PBEsol ΔSCF on r2SCAN+rVV10 geometries run on bare W(110), surface W atom (bonded to 10 W, and to C and Ru of the adsorbate; 0.1 Å above the adsorbate-free surface's top heavy atom) beside the adsorbed product of the step Ru(dmbd)(CO)3 → Ru(dmbd)(CO)2* + CO* (dmbd = 2,3-dimethylbutadiene), coverage 0.88 per nm² (remark: its lab check passed, but had no case like this; the product may have lower forms) finished: W 4f7/2 binding energy (referenced to the Fermi level, calibrated to one measured line) = 31.25 eV, W 4f7/2 chemical shift referenced to the substrate's own W 4f7/2 line = -0.14 eV